Computed values

## zinc vanadium oxide (Zn2VO4) (space group Imma, orthorhombic), Li_Zn defect (4-fold site), 1 out of 8
r2SCAN meta-GGA results
theoretical maximum gap around the Fermi energy: 0.218 eV
theoretical highest occupied to lowest unoccupied eigenvalue gap: 0.000 eV

## La-Ag-Ga-Al compound LaAgGa2Al (space group I-4m2, tetragonal), (100) slab, film thickness 4.3 Å
GGA-PBEsol results
electron work function: 3.93 eV

## Pt-Pd-Ni compound Pt4PdNi5 (space group P4/mmm, tetragonal), (101) slab, film thickness 10.6 Å
EAM (force field) results
remark: doubtful: the cells may differ in a second way, such as a distortion that only some of them made, so their differences needn't come from the stated change
surface energy σ: 2.39 J/m²

## In4Bi (space group C2/m), (001) surface, 5.5 Å film
HSE12s results
theoretical bandgap energy: 0.00 eV

## scandium titanium oxide (Sc2TiO5) (space group Cmcm, orthorhombic), (001) slab, film thickness 10.0 Å
r2SCAN meta-GGA results
ionization potential (IP): 7.67 eV

## antifluorite dilithium oxide (110) surface, film thickness 11.3 Å
HSE06 hybrid DFT results
theoretical lowest direct bandgap: 4.767 eV

## 1T-Li2NiO2 (0001) surface, film thickness 4.9 Å
LDA+U+SOC results
largest single-site spin moment (m_max): 1.667 Bohr magnetons
maximum magnitude of the site-projected orbital moment: 0.222 Bohr magnetons

## Pb2STe (space group P1, triclinic), P_S defect (site 2 of 3), 1 out of 6
HSE06 hybrid DFT results
remark: doubtful: it includes the strain energy of another functional's geometry
substitutional energy: 1.89 eV

## cadmium mercury zinc sulfide (Cd3Hg2Zn2S7) (space group Cm, monoclinic), Al_Hg defect (site 1 of 2), 1 out of 6
SevenNet-0 (machine-learned potential) results
substitutional energy: -2.46 eV

## Ta-Co compound TaCo3 (space group P6_3/mmc, hexagonal), (0001) slab, film thickness 10.3 Å
HSE03 results
remark: doubtful: it includes the strain energy of another functional's geometry
surface energy σ: 0.61 J/m²

## akimotoite (magnesium metasilicate), Ge_Mg defect, 1 out of 8
GGA-PBEsol results
substitutional energy: 5.30 eV

## Ag2TeCl6 (space group R-3, rhombohedral), two-dimensional crystal, 2 monolayers
PBEsol+D3(BJ) results
average electron effective mass: 0.84 m₀